Computed values

C in place of Ge or Si at the interface of Si on Si0.75Ge0.25(001), 1.66×10¹⁴ per cm² | r2SCAN meta-GGA (remark: the alloy is an ordered stand-in) | relative energy (Si site in the 2nd Si atomic layer vs. main interface site): 0.00 eV | energy difference ΔE for Si-site substitution in bulk-like Si, measured from the main interface site: 0.04 eV
C2/m SrBi2O4(100) on I41/amd ZrSiO4(100) | r²SCAN+rVV10 with HSE06 band edges | barrier height for holes going from the film to the substrate: 1.35 eV | barrier height for electrons going from the substrate to the film: -1.60 eV
TiB2/SiGe (001) interface | r2SCAN meta-GGA | areal energy density of the interface: 2.34 J m-2
NbN (100) (Fm-3m)/GeTe (100) (Fm-3m) interface | r²SCAN+rVV10 (remark: this method failed a lab check: work of separation) | ideal work of separation (W_sep): 1.24 J m-2
Sb2Te3 (0001) (R-3m)/MoSe2 (0001) (P6_3/mmc) interface | r²SCAN+rVV10 | ideal work of separation (W_sep): 0.27 J m-2 | minimum interfacial distance: 3.64 angstrom | interface dipole Δ: -0.04 eV
amorphous NbYO4 on top of 4H-SiC | r²SCAN with hybrid band edges (remark: a learned potential made the glass) | barrier height for holes going from the semiconductor to the insulator: 2.583 eV
Mo5Si3 (101) (I4/mcm)/MoO2 (100) (P4_2/mnm) interface | r²SCAN+rVV10 | ideal work of separation (W_sep): 2.79 J m-2 | minimum interfacial distance: 1.86 angstrom | contact potential difference Φ(film) − Φ(substrate): -1.97 eV
GaP/Al0.25Ga0.75As0.25P0.75 heterostructure, (001) orientation, at the in-plane lattice constant of GaP | HSE06 with spin–orbit coupling | barrier height for electrons going from the first layer to the second layer: -0.149 eV | barrier height for holes going from the first layer to the second layer: -0.072 eV | theoretical band gap of the first layer: 2.218 eV | theoretical band gap of the second layer: 1.997 eV
CoAl(110) on SrO(001) (rock salt structure) | r²SCAN+rVV10 with HSE06 band edges | φ_Bn: 3.06 eV
P63/mmc K3Sb(0001) on P63/mmc MoSe2(0001) | r²SCAN+rVV10 with HSE06 band edges | barrier height for holes going from the film to the substrate: 1.00 eV | barrier height for electrons going from the substrate to the film: 0.47 eV
Sc5Sn3 on ZnO(000-1) | r2SCAN meta-GGA | areal energy density of the interface: -5.07 J m-2
β-(AlxGa1−x)2O3 (x = 0.375)/β-(AlxGa1−x)2O3 (x = 0.625) heterostructure, (−201) orientation, at the in-plane lattice constant of β-Al0.75Ga1.25O3 | a dielectric-dependent hybrid with spin–orbit coupling (remark: this method failed a lab check: barrier for holes) | barrier height for holes going from the first layer to the second layer: 0.155 eV